HSE06@PBE predicts that a 2D sheet of MoSeTe has an electron affinity χ of 3.50 eV.
DFT (LDA) gives a sheet of AlNbAs2Br2 (remark: doubtful) an electron affinity χ of 5.11 eV.
HSE06@PBE predicts that a sheet of Ga6TeSe2S3 (+1.6% uniaxial strain along a shortest lattice vector, other dimensions held) (remark: doubtful) has an electron affinity χ of 3.98 eV.
DFT-r2SCAN predicts that a 2D sheet of NaGaI4 (same cell size and shape as NaAlI4) has an electron affinity χ of 4.98 eV.